Computed values

Compound  Space group  System  Theory  Remark  Result
zinc-blende ZnSe  F-43m  Cl on Se's site next to In on Zn's site, charge 0  DFT (r2SCAN)  -  Bader charge of Zn (one atom 2.4 Å from the defect's centre) 0.70 e; Bader charge of Zn (mean over 2 atoms 3.0 Å from the defect's centre) 0.86 e; Bader charge of Se (one atom 3.4 Å from the defect's centre) -0.81 e; Bader charge of Se (mean over 2 atoms 3.9 Å from the defect's centre) -0.82 e; Bader charge of Se (mean over 2 atoms 4.0 Å from the defect's centre) -0.81 e; Bader charge of Se (one atom 4.1 Å from the defect's centre) -0.80 e
hydroxylated wurtzite ZnO(0001), with 5.6 bridging OH per nm²  -  surface Zn atom (bonded to 4 O, and to Cl of the adsorbate; 1.1 Å below the adsorbate-free surface's top heavy atom) beside intact adsorbed HfCl4, coverage 0.92 per nm²  r2SCAN on r2SCAN+rVV10 geometries  the slab has an unscreened polarization field; a bond of the surface opens  Bader charge of Zn (ground state) 1.30 e; Bader charge of Zn (with the core hole, counting its charge) 1.87 e